crystal & space group & case & theory & remark & result \\
\hline
Si DB with three C nearest neighbours near the interface of SiO$_{2}$/4H-SiC, polar faces & - & 0.8 Å into the 4H-SiC from interface 1, the Si face, (0001), of 4H-SiC against SiO2, total charge +1, reaction: Si-F → bare Si + F in a nearby bond & HISS & one path at one site in one model; the bonds that change differ from those named; an end point may not be fully relaxed; not checked against measurements & reverse barrier 2.05 eV \\
monoclinic ZrO2 & P21/c & Tc on Zr's site, charge +1, spin 1, about C1 symmetry, nucleus: Zr with 7 O at 2.04 to 2.28 Å, 3.43 Å from the atom with the most spin & DD-PBE0 on HSE06 geometries & not checked against measurements & quadrupole coupling eQVzz/h of ⁹¹Zr -23.8 MHz \\
HCOOH adsorbed on Ru(0001) precovered with hexafluoroacetylacetonate at 1.3 per nm² & - & 1.59 nm² cell, hfac: hexafluoroacetylacetonate & rev-vdW-DF2 & an adsorbed state may be short-lived & net Bader charge on the adsorbate 0.05 e; work function change on adsorption -0.26 eV; highest harmonic wavenumber of the adsorbate 3010 cm-1 \\
TaN & Fm-3m & free-standing 2.2 nm thick (100) film, 10 atomic layers & RPBE on rescaled r2SCAN geometries & - & density of states at the Fermi level 0.361 states/(eV atom) \\
H-terminated Si(100)-(2×1) with one H per dimer atom & - & reaction Si-H* + BEt3 → Si-BEt2* + C2H6 (ligand exchange on a hydrogen-ended surface), computational cell spanning 1.18 nm^2 & rev-vdW-DF2//r2SCAN+rVV10 & not checked against measurements & adsorption energy before reaction (negative if bound) -0.51 eV; reaction energy (from the separated reactants to the separated products) -0.33 eV; reaction energy (from the separated reactants to the separated products, at the best site found) -0.39 eV; reaction energy (from the separated reactants to the adsorbed products, before desorption) -0.53 eV; desorption energy of the gaseous product 0.20 eV \\
HCO adsorbed on Mo(110) precovered with 1.1 PhMe per nm² & - & periodic surface cell of 1.75 square nanometres & r2SCAN+rVV10//rev-vdW-DF2 & the same calculation in rev-vdW-DF2 missed its lab check on clean surfaces; the clean surface's cell may differ in width & change in adsorption energy from the clean surface (positive if weaker) -0.02 eV \\
a-InGaZnO (In:Ga:Zn = 10:1:1) & - & In atom (with a share of the trapped electrons; neighbours O at 2.11, 2.15, 2.17 and 2.23 Å; nearest metal In at 2.93 Å; 2.76 Å from the defect) at interstitial H (charge -1; as a hydroxyl; nearest metals In at 2.5 Å, In at 2.7 Å, In at 2.8 Å, Ga at 2.8 Å and Ga at 2.9 Å) & LAK on r2SCAN geometries & such values missed their lab check, which had only other elements; a learned potential made the glass; it may ionize in a larger cell; metals trap two of the electrons, and in HSE06 such forms are almost never as stable as charge +1 & quadrupole coupling C_Q of ¹¹⁵In -161 MHz; field-gradient asymmetry η 0.79 \\
In$_{2}$O$_{3}$ (amorphous) & - & O atom (bonded to 3 In; 2.18 Å from the defect) at interstitial H (charge -1; as a hydroxyl; nearest metals In at 2.6 Å, In at 2.7 Å, In at 2.7 Å, In at 2.9 Å and In at 3.5 Å) & r2SCAN meta-GGA & such values missed their lab check; a learned potential made the glass; it may ionize in a larger cell; metals trap two of the electrons, and in HSE06 such forms are almost never as stable as charge +1; includes a lasting rearrangement of the glass & quadrupole coupling C_Q of ¹⁷O 4.57 MHz; field-gradient asymmetry η 0.74 \\
amorphous InZnO_x (In/Zn = 2/1) & - & O atom (bonded to 4 In; 2.91 Å from the defect) at an O vacancy (charge +2; the missing O was bonded to 3 In; nearest metals In at 2.0 Å, In at 2.3 Å, Zn at 3.3 Å, In at 3.3 Å and In at 3.6 Å) & r2SCAN meta-GGA & such values missed their lab check; a learned potential made the glass; the structure isn't a minimum in HSE06; includes a lasting rearrangement of the glass & quadrupole coupling C_Q of ¹⁷O 2.26 MHz; field-gradient asymmetry η 0.48 \\
initial complex formed between Ru(CH$_{2}$CHCH$_{2}$)$_{2}$ and N$_{2}$H$_{4}$ in the gas phase before the oxidative-addition step that yields Ru(CH$_{2}$CHCH$_{2}$)$_{2}$(NH$_{2}$)$_{2}$ & - & singlet state & ωB97X-D3(BJ) & - & entropy at 298 K and 1 bar relative to the separated reactants -169.4 J/(mol K); total Hirshfeld charge on the first reactant's atoms -0.17 e \\
hydroxylated MgO(111), with 13.1 bridging OH per nm² & - & reaction O-H* + Si2Cl6 → O-Si(SiCl3)Cl2* + HCl (first ligand exchange; SiCl3 = trichlorosilyl), computational cell spanning 0.91 nm^2 & HSE06-D3(BJ)//r2SCAN+rVV10 & not checked against measurements; includes a rearrangement of the surface; that state lies past the path's highest saddle & adsorption energy before reaction (negative if bound) -1.58 eV \\
freestanding HfO$_{2}$ membrane with (100) faces and 6 cation layers, derived from the polar oIII polymorph (Pca2_1) & - & polarization along c, 1×2 supercell of 51 Å², unpassivated, 1 Al on Hf sites and 1 F on O sites, dopants in the first subsurface cation layer & LDA on r2SCAN+rVV10 geometries & not checked against measurements; includes a lasting rearrangement of the host & solution energy (taking up corundum and HF and giving off monoclinic HfO2 and H2O) -0.754 eV per Al; change on doping in the vacuum-level step (face near the dopants minus far face) 0.35 eV \\
perovskite NaTaO3 & - & (001) film at +2% biaxial strain, space group P1, pseudocubic axes a ≤ b, single domain at 0 K and fixed strain & r2SCAN+rVV10 with PBEsol's Born charges and ε∞ & this method missed its lab check; the cell is polar, so this may be a frozen ferroelectric's response; its force constants are noisier than usual; the soft mode is very sensitive to the pseudopotentials & lowest principal static permittivity 67.7; middle principal static permittivity 123; highest principal static permittivity 760 \\
a-InGaZnO (In:Ga:Zn = 2:3:1) & - & 12 Zn atoms, quenched sample no. 5, free of defects & r2SCAN meta-GGA & not checked against measurements; a learned potential made the glass & mean initial-state Zn 1s binding-energy shift (of the 8 bonded to 4 O, relative to the mean of all) 0.16 eV; mean initial-state Zn 1s binding-energy shift (of the 4 bonded to 5 O, relative to the mean of all) -0.32 eV \\
amorphous phase of Hf$_{2}$Si$_{2}$O$_{5}$N$_{2}$ & - & reaction Si-N + HCl → Si-Cl + H-N of one molecule with one Si-N bond, one representative 1.72 Å bond, attacked Si coordinated by 2 O and 2 N, leaving N by 3 Si at 109° and 128° to that bond & rev-vdW-DF2 on r2SCAN+rVV10 geometries & the same calculation in r2SCAN+rVV10 missed its lab check on reaction energies; a learned potential made the glass; other bonds change too; the search is unsure in glasses with a metal; the attacked bond doesn't fully break & reaction energy (from the free gas and the empty glass, negative if favourable) 0.77 eV \\
bare Ir(111) & - & band of the bend of CH bonded to two C and Ir (mixed with the C-C stretch of CH bonded to two C and Ir; bend of CH bonded to two C and Ru; the 3rd highest in wavenumber of 5 such; 2 modes per cell) at the reacting site after the step RuCp2 → Ru(C5H5)* + C5H5*, 1.0 nm² cell & r2SCAN+rVV10 & the product may have lower forms & share of the named motion in the band 63 % \\
isolated Cr adatom on an unsupported InSe monolayer & - & - & dielectric-dependent range-separated hybrid r2SCAN & the defect holds the carrier little better than the perfect sheet does; such values missed their lab check & transition level above valence band (+2/+1) 0.10 eV; transition level below conduction band (+2/+1) 3.07 eV; transition level relative to the vacuum level (+2/+1) -6.84 eV \\
gaseous SiMe2(NH2) & - & name: amidodimethylsilicon & binary-encounter-Bethe (BEB) theory on Hartree-Fock orbitals with an ωB97M-V threshold & this method missed its lab check & peak total electron-impact ionization cross section 12.0 Å² \\
lone Ta ad-atom on Zr(0001) & - & - & r2SCAN+rVV10 & this method missed its lab check on metal adatoms; the slab's magnetism may be an artefact & adsorption energy from the free atom (negative if bound) -5.740 eV \\
antiparallel bilayer of MoGe2N4 in AbBcBbA CbBaBbC stacking & - & bottom-up stacking notation, uppercase anions & DFT-LDA & not checked against measurements & energy relative to AbBcBbA BaAcAaB stacking 46.79 meV per unit cell; interlayer spacing between the facing atomic planes 3.022 Å; interlayer shear mode of rigid layers 7.9 cm-1; interlayer breathing mode of rigid layers 20.8 cm-1 \\
lone Cl ad-atom directly on NiAl(110), with no layer in between & - & - & rev-vdW-DF2 & not checked against measurements & adsorption energy from the free atom (negative if bound) -3.274 eV \\
amorphous InGaO_x (In/Ga = 1/1) & - & O atom (bonded to 2 In and 1 Ga at 1.82 to 2.29 Å), quenched sample no. 8, free of defects & r2SCAN with semicore states & such values missed their lab check; a learned potential made the glass & quadrupole coupling C_Q of ¹⁷O 4.52 MHz \\
magnesium and tungsten co-doped zinc blende AlN, 6.25 at.% Mg and 2.08 at.% W on the cation sublattice & - & fully relaxed, single Al$_{44}$Mg$_{3}$WN$_{48}$ SQS & r2SCAN+rVV10 & not checked against measurements & lattice constant a 4.394 Å \\
a free-standing (100) film of 8 cation layers cut from tetragonal (P42/nmc) Hf0.5Zr0.5O2 & - & indexed on a 3.6 × 3.6 × 5.2 Å cell, Hf and Zr in alternate planes, with 1 × (O added as a peroxide) on each face per 37 Å² cell & PBEsol on r2SCAN+rVV10 geometries & not checked against measurements & energy of the crystal that it was cut from relative to the bulk monoclinic (P21/c) phase 106.7 meV per cation \\